DFT results

Compound, Space group, System, Theory, Calculated band gap [eV]
Cu2HfBr6, R-3, -, DFT-PBEsol, 1.50
Pb4MgS5, R-3m, pressurized to 0.5 GPa, AM05, 0.21
NaMg2InSe4, I-42m, -, DD-PBE0, 3.43
TaMo7, P4/mmm, -, DFT-HSE06, 0.00
Hf2SnPtSe8, P2/m, +2.4% [100] uniaxial strain, vdW-DF-cx, 0.00
InGaSSe, P3m1, -1.5% equibiaxial strain in (0001), r2SCAN+D3(BJ), 1.30
Li2ZnSi, F-43m, -, evGW@r2SCAN, 0.56
Cs2NaZnF6, Fm-3m, pressurized to 4 GPa, DFT (LDA), 0.00
Cs2FeCdC6N6, Fm-3m, pressurized to 2 GPa, DFT-HSE06, 5.79
GaAl2As3, I-4m2, -1.2% equibiaxial strain in (110), DFT-HSE06, 1.97
Ti2TaBi, P4/mmm, -, DFT-r2SCAN, 0.00
silicon ditelluride (SiTe2), Ibam, -, HSE06+D3, 1.14